Computed values

[PBE] CeNiSi2 (#63), -3% biaxial strain in the (001) plane: longest Si bond length in the first coordination shell = 2.405 Å, strain along the (001) plane normal = 2.050 %
[PBEsol] Ge3Si7 (Imm2), at 6 GPa: longest Si bond length in the first coordination shell = 2.346 Å, (V − V_0)/V_0 = -5.904 %
[r2SCAN] MnP-type nickel monosilicide (#62), at 6 GPa: longest Si bond length in the first coordination shell = 2.619 Å, (V − V_0)/V_0 = -3.131 %
[r2SCAN] Pt7PdGeSi7 (#6), -0.75% uniaxial strain along [001]: longest Si bond length in the first coordination shell = 2.913 Å, average lateral strain = 0.262 %